Q: What does HSE06 give for substitutional Cd on the Si site (Cd_Si) in 4H-silicon carbide (4H polytype, charge +1, spin 3/2, on the hexagonal site of Si, about C3v symmetry, nucleus: Si with 4 C at 1.86 to 1.89 Å, 1.86 Å from the atom with the most spin, mean of 6 alike) (remark: the isotropic part lacks core polarization)?
A: The ²⁹Si principal hyperfine coupling constant (smallest in magnitude) is 7.64 MHz, the intermediate-magnitude principal value of the ²⁹Si hyperfine tensor is 8.65 MHz and the largest-magnitude principal component of A(²⁹Si) is 8.89 MHz.